Al2GaB2P5 (#8) / HISS / hole effective mass (harmonic mean over directions): 0.416 mₑ / Hill shear modulus: 82.85 GPa / Young's modulus (Voigt–Reuss–Hill average): 201.0 GPa / Γ-point frequency of the computational cell's topmost phonon branch: 732.6 cm-1 / Al3B2P5–Ga3B2P5 mixing energy (Imm2 endmembers as reference): -1.398 meV per atom / ν (Hill average): 0.213
ordered Cs0.5Na0.5MgAs (#99) / PBEsol / hole effective mass (harmonic mean over directions): 0.564 mₑ / Hill shear modulus: 11.81 GPa / Young's modulus (Voigt–Reuss–Hill average): 29.94 GPa / stiffness matrix element C11: 63.24 GPa / stiffness matrix element C12: 4.12 GPa